First-principles data

We ran DD-RSH-CAM on Sn on Si's site in β-Si3N4 [P63/m] (remark: this charge state isn't settled) and found that its Sn–N nearest-neighbour bond length for charge +1 is 1.94 angstrom, its displacement of Sn from the lattice site in charge state +1 is 0.11 angstrom, its Sn–N nearest-neighbour bond length for charge 0 is 1.96 angstrom, its displacement of Sn from the lattice site in charge state 0 is 0.08 angstrom, its Sn–N nearest-neighbour bond length for charge -2 is 2.10 angstrom and its displacement of Sn from the lattice site in charge state -2 is 1.77 angstrom.